DFT results

InN (F-43m), P substituting for In, 1 in 16 by LDA (remark: doubtful) -> substitution energy -0.31 eV
rhombohedral Ni3C, Si dopant on a C site (Si(C)), substitution level 1/8 by HSE06 -> substitution energy 0.21 eV